{"compound": "clean (0001) facet of Co", "system": "tetrakis(dimethylamido)titanium adsorbed, supercell area of 0.84 nm²", "method": "r²SCAN+rVV10", "remark": "crowded by its periodic images", "shortest adsorbate–surface Ti–Co distance (Ti of the adsorbate, Co of the surface) [angstrom]": 2.73, "shortest adsorbate–surface N–Co distance (N of the adsorbate, Co of the surface) [angstrom]": 2.09, "maximum adsorption-induced Ti–N bond stretching in the molecule [%]": 5, "sum of the Bader net atomic charges over the adsorbed molecule [e]": -0.21}